DFT results

Calculations on TlPbAs in P-3m1 with HSE06, intrinsic part, bands filled at 300 K yield a spin Hall conductivity (HSE06) of 470 ħ/e S/cm and a collinear spin Hall conductivity from HSE06 with spins parallel to the spin current of 146 ħ/e S/cm.
Calculations on Mg2IrPt2Zn in P3m1 with HSE06, intrinsic part, bands filled at 300 K yield a spin Hall conductivity (HSE06) of 233 ħ/e S/cm and a collinear spin Hall conductivity from HSE06 with spins parallel to the spin current of 140 ħ/e S/cm.
With HSE06, intrinsic part, bands filled at 300 K, we obtain for HgInSb in P63/mmc a spin Hall conductivity (HSE06) of 625 ħ/e S/cm and a collinear spin Hall conductivity from HSE06 with spins parallel to the spin current of 223 ħ/e S/cm.
Calculations on BiSbAs in P3m1 with HSE06, intrinsic part, bands filled at 300 K yield a spin Hall conductivity (HSE06) of 482 ħ/e S/cm and a collinear spin Hall conductivity from HSE06 with spins parallel to the spin current of 257 ħ/e S/cm.
Calculations on Pt3Hg2Zn in P4/mmm with HSE06, intrinsic part, bands filled at 300 K yield a spin Hall conductivity (HSE06) of 520 ħ/e S/cm and a collinear spin Hall conductivity from HSE06 with spins parallel to the spin current of 0 ħ/e S/cm.